Computed values

Formula & System & Functional & Result \\
\hline
first transition state in the aqueous cleavage of the Si-F bond of Si(OH)2F-F by OH⁻ & 3 further explicit waters, etchant at 1 mol/L, associative path; at this point: Si-O forms and H transfer & B3LYP-D4/C-PCM & d(Si–F) for the bond to the leaving group 1.647 angstrom; imag. freq. (abs. value) 114 1/cm; r(Si–O, forming) 2.296 angstrom; ∠(incoming group···central atom–leaving group) 172 degrees \\
the intermediate in the aqueous cleavage of the Si-F bond of Si(OH)3-F by HO2⁻ (keeping its O-O bond) & 3 further explicit waters, etchant at 1 mol/L, associative path; at this point: adduct & B3LYP-D4/C-PCM & d(Si–F) for the bond to the leaving group 1.709 angstrom \\
product complex for the gas-phase ligand-exchange reaction AlF3 + SiH2I2 → AlF2I + SiH2FI & spin-zero state & ωB97X-D3(BJ) & distance between the Si and F atoms that become bonded in the reaction 1.68 angstrom; Mayer bond order (MBO) of the Si–F bond created during the reaction 0.79 \\
transition state of the gas-phase ligand exchange MoO2F2 + SiH3N(CH3)2 → MoO2(N(CH3)2)F + SiH3F & along the singlet reaction coordinate & ωB97X-D3(BJ) & length of the developing silicon–fluorine bond 1.78 angstrom; BO_Mayer(Si–F) of the forming bond 0.63 \\
intermediate in the aqueous cleavage of the Si-F bond of Si(SiH3)3-F (a cluster model of silicon after a halogen's etch) by HO2⁻ (keeping its O-O bond) & 3 further explicit waters, etchant at 1 mol/L, associative path; at this point: adduct & B3LYP-D4/C-PCM & d(Si–F) for the bond to the leaving group 1.825 angstrom; length of the new Si-O bond 1.848 angstrom; angle θ between the newly formed bond and the bond to the leaving group (LG) 175 degrees \\
first transition state in the aqueous cleavage of the Si-F bond of Si(SiH3)3-F (a cluster model of silicon after a halogen's etch) by H3PO4 & 3 further explicit waters, etchant at 1 mol/L, associative path; at this point: Si-O forms and H transfer & B3LYP-D4/C-PCM & d(Si–F) for the bond to the leaving group 1.707 angstrom; imag. freq. (abs. value) 443 1/cm; r(Si–O, forming) 2.488 angstrom; ∠(incoming group···central atom–leaving group) 175 degrees \\
complex formed by NbF5 and SiH3N(CH3)2 in the gas phase before they exchange ligands to produce Nb(N(CH3)2)F4 and SiH3F & spin-zero state & ωB97X-D3(BJ) & distance between the Si and F atoms that become bonded in the reaction 2.77 angstrom; Mayer bond order (MBO) of the Si–F bond created during the reaction 0.05 \\
gaseous SiF2(SH)⁺ & singlet, cation of: difluoro(sulfanyl)silicon & ωB97X-D3(BJ) & center-to-ligand Si-F separation 1.537 angstrom; d(Si–S) 2.010 angstrom; θ(F–Si–F) 116 degrees; smallest ∠(F–Si–S) 121 degrees; max. bond angle F-Si-S 124 degrees \\
gaseous SiF2(OiPr)⁻ & singlet, anion of: difluoro(isopropoxo)silicon & ωB97X-D3(BJ) & center-to-ligand Si-F separation 1.693 angstrom; d(Si–O) 1.719 angstrom; θ(F–Si–F) 95 degrees; F–Si–O angle 98 degrees \\
gaseous SiF2(NH2)2 & name: diaminodifluorosilane & ωB97X-D3(BJ) & center-to-ligand Si-F separation 1.597 angstrom; center-to-ligand Si-N separation 1.688 angstrom; θ(F–Si–F) 104 degrees; smallest ∠(F–Si–N) 105 degrees; max. bond angle F-Si-N 116 degrees; θ(N–Si–N) 111 degrees \\
intermediate in the aqueous cleavage of the Si-F bond of Si(OSiH3)3-F (a cluster model of fluorinated SiO2) by water (helped by HF) & 3 further explicit waters, etchant at 1 mol/L, associative path; at this point: adduct & B3LYP-D4/C-PCM & d(Si–F) for the bond to the leaving group 1.751 angstrom \\
gaseous SiF3(OMe)⁺ & doublet, cation of: trifluoro(methoxy)silane & ωB97X-D3(BJ) & center-to-ligand Si-F separation 1.551 angstrom; d(Si–O) 1.761 angstrom; minimum bond angle θ(F–Si–F) 114 degrees; largest F–Si–F bond angle 116 degrees; smallest ∠(F–Si–O) 102 degrees; max. bond angle F-Si-O 105 degrees \\
transition state for the gas-phase ligand-exchange reaction GaF3 + SiH2Cl2 → GaHF2 + SiHCl2F & along the singlet reaction coordinate & ωB97X-D3(BJ) & length of the developing silicon–fluorine bond 1.87 angstrom; BO_Mayer(Si–F) of the forming bond 0.56 \\
first intermediate in the aqueous cleavage of the Si-F bond of Si(OSiH3)2(OH)-F (a cluster model of fluorinated SiO2) by water & 3 further explicit waters, in pure water, associative path; at this point: adduct & B3LYP-D4/C-PCM & d(Si–F) for the bond to the leaving group 1.719 angstrom \\
the product complex of the gas-phase ligand exchange AlF3 + SiH2Cl2 → AlClF2 + SiH2ClF & singlet & ωB97X-D3(BJ) & distance between the Si and F atoms that become bonded in the reaction 1.68 angstrom; Mayer bond order (MBO) of the Si–F bond created during the reaction 0.79 \\
gaseous SiFI2⁻ & singlet, anion of: fluorodiiodosilyl radical & ωB97X-D3(BJ) & d(Si–F) 1.648 angstrom; center-to-ligand Si-I separation 2.611 angstrom; F–Si–I angle 97 degrees; θ(I–Si–I) 97 degrees \\
the transition state of the gas-phase reaction WF6 + SiCl(OSiH3)3 → WClF5 + SiF(OSiH3)3 & singlet path; second reactant: a molecular model of a chloride; surface modeled: silica & ωB97X-D3(BJ) & length of the developing silicon–fluorine bond 1.81 angstrom; BO_Mayer(Si–F) of the forming bond 0.59 \\
product complex for the gas-phase ligand-exchange reaction RuF5 + Si2H6 → RuHF4 + SiH3SiH2F & spin multiplicity 4 & ωB97X-D3(BJ) & distance between the Si and F atoms that become bonded in the reaction 1.64 angstrom; Mayer bond order (MBO) of the Si–F bond created during the reaction 0.93 \\
first transition state in the aqueous cleavage of the Si-F bond of Si(SiH3)3-F (a cluster model of silicon after a halogen's etch) by OH⁻ & 6 further explicit waters, etchant at 1 mol/L, associative path; at this point: Si-O forms and H transfer & B3LYP-D4/C-PCM & d(Si–F) for the bond to the leaving group 1.735 angstrom; imag. freq. (abs. value) 500 1/cm; r(Si–O, forming) 2.198 angstrom; ∠(incoming group···central atom–leaving group) 179 degrees \\
gaseous SiF3(NCO)⁺ & doublet, cation of: trifluoro(isocyanato)silane & ωB97X-D3(BJ) & center-to-ligand Si-F separation 1.543 angstrom; d(Si–N) 1.823 angstrom; minimum bond angle θ(F–Si–F) 114 degrees; largest F–Si–F bond angle 116 degrees; smallest ∠(F–Si–N) 100 degrees; max. bond angle F-Si-N 104 degrees \\
transition state for the gas-phase ligand-exchange reaction SiF4 + Al(CH3)3 → SiF3CH3 + Al(CH3)2F & along the singlet reaction coordinate & ωB97X-D3(BJ) & breaking silicon–fluorine bond distance 1.66 angstrom; Si-F Mayer bond order (breaking bond) 0.85; breaking aluminum–carbon bond distance 2.02 angstrom; Al-C Mayer bond order (breaking bond) 0.78; length of the developing silicon–carbon bond 2.43 angstrom; BO_Mayer(Si–C) of the forming bond 0.41 \\
first transition state in the aqueous cleavage of the Si-F bond of Si(OSiH3)3-F (a cluster model of fluorinated SiO2) by water & 3 further explicit waters, in pure water, associative path; at this point: Si-O forms & B3LYP-D4/C-PCM & d(Si–F) for the bond to the leaving group 1.652 angstrom; imag. freq. (abs. value) 121 1/cm; r(Si–O, forming) 2.315 angstrom; ∠(incoming group···central atom–leaving group) 179 degrees \\
saddle point for the gas-phase GaF3 + Si2H6 → Ga(SiH3)F2 + SiH3F silylation reaction & along the singlet reaction coordinate & ωB97X-D3(BJ) & length of the developing silicon–fluorine bond 1.86 angstrom; BO_Mayer(Si–F) of the forming bond 0.55 \\
HF + SiCl(OSiH3)3 → HCl + SiF(OSiH3)3 transition state (gas phase) & singlet path; second reactant: a molecular model of a chloride; surface modeled: silica & ωB97X-D3(BJ) & length of the developing silicon–fluorine bond 1.94 angstrom; BO_Mayer(Si–F) of the forming bond 0.55 \\
gaseous SiF(NH2)2⁺ & singlet, cation of: diamidofluorosilicon & ωB97X-D3(BJ) & d(Si–F) 1.549 angstrom; center-to-ligand Si-N separation 1.633 angstrom; F–Si–N angle 117 degrees; θ(N–Si–N) 126 degrees \\
gaseous SiF2(OtBu)⁻ & singlet, anion of: (tert-butoxo)difluorosilicon & ωB97X-D3(BJ) & center-to-ligand Si-F separation 1.689 angstrom; d(Si–O) 1.715 angstrom; θ(F–Si–F) 95 degrees; smallest ∠(F–Si–O) 99 degrees; max. bond angle F-Si-O 100 degrees \\
first transition state in the aqueous cleavage of the Si-F bond of Si(SiH3)3-F (a cluster model of silicon after a halogen's etch) by HO2⁻ (keeping its O-O bond) & 3 further explicit waters, etchant at 1 mol/L, associative path; at this point: Si-O forms & B3LYP-D4/C-PCM & d(Si–F) for the bond to the leaving group 1.671 angstrom; imag. freq. (abs. value) 36 1/cm; r(Si–O, forming) 3.161 angstrom; ∠(incoming group···central atom–leaving group) 149 degrees \\
gaseous SiF2Br & name: bromodifluorosilyl radical & ωB97X-D3(BJ) & center-to-ligand Si-F separation 1.591 angstrom; d(Si–Br) 2.201 angstrom; Br–Si–F angle 109 degrees; θ(F–Si–F) 107 degrees \\
second intermediate in the aqueous cleavage of the Si-F bond of Si(OSiH3)2(OH)-F (a cluster model of fluorinated SiO2) by water & 3 further explicit waters, in pure water, associative path; at this point: adduct & B3LYP-D4/C-PCM & d(Si–F) for the bond to the leaving group 1.746 angstrom \\
gaseous SiF3(OPh) & - & PBE0-D3(BJ) & distance from the central Si to the ligand F atom 1.570 angstrom; distance from the central Si to the ligand O atom 1.603 angstrom; partial charge on the central Si from IAO population analysis 2.08 e; central-atom Si charge from Bader charge analysis 3.33 e \\
gaseous SiF3Br & name: bromotrifluorosilane & ωB97X-D3(BJ) & center-to-ligand Si-F separation 1.573 angstrom; d(Si–Br) 2.159 angstrom; Br–Si–F angle 110 degrees; θ(F–Si–F) 108 degrees \\
gaseous SiFBr3⁺ & doublet, cation of: tribromofluorosilane & ωB97X-D3(BJ) & d(Si–F) 1.556 angstrom; shortest distance from the central silicon atom to a ligand bromine atom 2.111 angstrom; longest Si–Br distance from the central atom to a ligand 2.226 angstrom; minimum bond angle θ(Br–Si–Br) 81 degrees; largest Br–Si–Br bond angle 117 degrees; smallest ∠(Br–Si–F) 110 degrees \\